DFT results

At the rev-vdW-DF2//r2SCAN+rVV10 level, MoCl$_{5}$ adsorbed on the hydroxylated monoclinic HfO$_{2}$ (001) surface (7.6 bridging OH/nm²) (non-dissociative adsorption, θ = 0.95 nm⁻²) (remark: not checked against measurements; at best metastable, as a reacted form is lower in r2SCAN+rVV10) shows an adsorption energy (negative if bound) of -1.71 eV. According to DFT-r2SCAN, Cr on Ta's site in Aurivillius-phase SrBi2Ta2O9 [Cmc21] has a local moment on the Cr atom (charge -2, in its PAW sphere) of 2.58 μB. At the r2SCAN+rVV10 level, an N atom (in C9H17N2Zr; bonded to 2 C and Zr, and to Ti of the surface; one of 2 alike) of the adsorbed product of the step ZrCp(NMe2)3 → Zr(C5H5)(NMe2)2* + NMe2* on clean (100)-oriented TiN surface (at a coverage of 0.86/nm²) (remark: the program warned about the relaxation's electronic state; the product may have lower forms) shows a bond length N-C of 1.46 Å, a bond length N-Zr of 2.22 Å, a bond length N-Ti (to the surface) of 2.25 Å and a height above the adsorbate-free surface's top heavy atom of 2.2 Å. According to ωB97M-V/SMD//B3LYP-D4, the third intermediate in the aqueous cleavage of the Si-Si bond of Si(OSiH3)2(SiH3)-SiH3 (a cluster model of silicon under its native oxide) by F⁻ (3 further explicit waters, etchant at 1 mol/L, associative path; at this point: with the bond broken and a new group on the center) has an intrinsic atomic orbital charge on the central Si of 1.52 e, an intrinsic atomic orbital charge on the leaving Si of -0.27 e and a Si-F Wiberg bond order (new bond) of 0.47.